compound & case & functional & remark & segregation energy from the sixth atomic layer to the top atomic layer, with that site's Cl gone to the gas as ½ Cl2 (negative if favourable) [eV] \\
\hline
Si(110):Cl & neutral Te atom on Si's site, periodic surface cell, 1.25 nm² & HSE06-D3(BJ)//r2SCAN+rVV10 & r2SCAN+rVV10 missed its lab check; includes the strain of a crowded layer; its electronic state is in doubt & -0.20 \\